Within r2SCAN meta-GGA, Ba24RuV7O40 in Imm2 is found to have a D_calc of 5.75 g/cc, an energy relative to competing phases of 61 meV atom⁻¹, a cohesion energy of 5.67 eV per atom and an electronic density of states at the Fermi level N(EF) of 0.22 per eV per atom. La₄O₄SeS₂ in Amm2 was studied in r2SCAN meta-GGA, where its D_calc equals 5.60 g/cc, its energy relative to competing phases equals 2 meV atom⁻¹ and its cohesion energy equals 6.37 eV per atom. sulvanite-type Cu₃TaSe₄ was studied in r2SCAN+rVV10, where its D_calc equals 6.45 g/cc, its energy relative to competing phases equals -67 meV atom⁻¹ and its cohesion energy equals 4.51 eV per atom. Within r2SCAN meta-GGA, YHf₁₅Ti₁₆Al₁₆ in P-3m1 is found to have a D_calc of 7.49 g/cc, an energy relative to competing phases of 37 meV atom⁻¹, a cohesion energy of 5.16 eV per atom and an electronic density of states at the Fermi level N(EF) of 0.83 per eV per atom. Within r2SCAN+rVV10, GaTiTaO₆ in P4₂nm is found to have a D_calc of 6.86 g/cc, an energy relative to competing phases of 24 meV atom⁻¹ and a cohesion energy of 6.64 eV per atom. Experiment gives ZnIn2Te4 (I-4) a density of 5.82 g/cm³ (thiogallate). Within r2SCAN+rVV10, ZnIn2Te4 in I-4 is found to have a D_calc of 5.69 g/cc, an energy relative to competing phases of -17 meV atom⁻¹ and a cohesion energy of 2.88 eV per atom. When PtIn2 (Fm-3m) is measured, the density is 10.94 g/cm³ (damiaoite). fluorite-type PtIn₂ was studied in r2SCAN+rVV10, where its D_calc equals 10.89 g/cc, its cohesion energy equals 4.39 eV per atom and its electronic density of states at the Fermi level N(EF) equals 0.361 per eV per atom. In experiments on WC (P-6m2), the density is 15.7 g/cm³ (α, hexagonal, 293 K). Within DFT (PBEsol), alpha-WC is found to have a D_calc of 15.81 g/cc, an energy relative to competing phases of -168 meV atom⁻¹ and an electronic density of states at the Fermi level N(EF) of 0.15 per eV per atom.